hexagonal ORb2 [P-6] | DD-r2SCANH with spin-orbit coupling | computed E_gap: 4.24 eV
monoclinic AlHO2 [Cm] | PBE0 | computed E_gap: 8.59 eV
S3O4Cl4 [P1] | r2SCAN+D3 | computed E_gap: 2.84 eV
orthorhombic Lu7Pt2S2 [Imm2] | PBE | computed E_gap: 0.00 eV